Crystal	Space group	System	Method	Remark	Result
Hf1 Sn1 Zr1	#157	niobium dopant on a hafnium site (Nb_Hf), 1 in 9	hybrid DFT (HSE06)	-	DOS near E_F (about ±0.4 eV) 0.387 states/eV per atom
O6 Pt1 Sr2 Ti1	#87	gallium dopant on a platinum site (Ga_Pt), 1 in 4	r2SCAN+D3(BJ)	doubtful: the moment doesn't fit the electron count, so bands are partly filled on this k-mesh	net magnetic moment of the simulation cell (spin only) 0.556 Bohr magnetons; max. atomic spin moment m_s 0.113 Bohr magnetons
F8 Sr1 Y2	#12	-	HSE06+BSE	-	binding energy E_b of the lowest-energy direct exciton 1.684 eV; photon energy of the first optically allowed exciton resonance 7.814 eV; lowest photon energy hν with α ≥ 10 μm⁻¹ 7.973 eV; reflectance at 589 nm 5.745 %; optical constant n at 589 nm 1.631; optical constant n at 193 nm 1.855
Co1 Rh2 Se6	-	thin film exposing the (100) face, about 9 Å thick (on the ordered crystal's own axes)	DFT (LDA)	doubtful: the average over energy may be far from the value at the Fermi level itself, and can even change the other way	DOS near E_F (about ±0.2 eV) 0.661 states/eV per atom
Ba3 Fe2 O9 Sn1	#123	neutral barium monovacancy (V_Ba) (site 2 of 2), 30-atom cell, from the pure elements	DFT-PBEsol	-	E_f 8.56 eV
Al1 Ga1 O5 Si1	#36	-	rev-vdW-DF2	doubtful: it includes the strain energy of another functional's geometry	E_mix (ref. Al₂SiO₅ and Ga₂SiO₅, both Cmcm) 3.242 meV atom⁻¹
ordered Cd₀.₆Zn₀.₄S₀.₆Te₀.₄	#119	-	PET-OMat-S+D3(BJ) (machine-learned potential)	-	enthalpy of formation -0.55 eV per atom
I3 Rb1 Zn1 (001) surface	#12	11.7 Å film	SevenNet-0+D3(BJ) (machine-learned potential)	-	surface energy γ 0.12 J/m²
inverse Heusler Fe₂CoAl (110) surface	-	6.0 Å film	HISS	doubtful: the cells may be in different spin or electronic states, so their differences needn't come from the stated change	DOS near E_F (about ±0.2 eV) 0.253 states/eV per atom; spin polarisation of the electronic states near the Fermi level 9.06 %; max. atomic spin moment m_s 3.182 Bohr magnetons
B2 La4 N1 O4	#8	-	DFT-PBEsol	-	average nearest-neighbor distance for nitrogen atoms 1.483 Å; average nearest-neighbor distance for oxygen atoms 1.741 Å
Sc4 Si1 Te3	#139	-	DFT (r2SCAN)	-	DOS near E_F (about ±0.4 eV) 0.445 states/eV per atom
S1 Se1 Zr1	#186	neutral selenium monovacancy (V_Se), 24-atom cell	rVV10	doubtful: the moment doesn't fit the electron count, so bands are partly filled on this k-mesh	net magnetic moment of the simulation cell (spin only) 1.755 Bohr magnetons; max. atomic spin moment m_s 0.228 Bohr magnetons
Ba2MgBi2	Cmc21	-	DFT (r2SCAN)	-	enthalpy of formation -1.02 eV per atom
Al2 Ga1 Rh1 Sc3 Sn2	#38	-	SevenNet-0 (machine-learned potential)	-	B_0 70 GPa
Ca2Bi2Se5	P-3m1	Cd substituting for Bi, 1 in 8	HSE06+D3(BJ)	doubtful: it includes the strain energy of another functional's geometry	substitution energy E_sub 0.74 eV
Ir3 Ni4	#139	platinum dopant on an iridium site (Pt_Ir) (next to 8 Ir and 4 Ni), 1 in 15	r2SCAN+rVV10	-	substitution energy E_sub 0.07 eV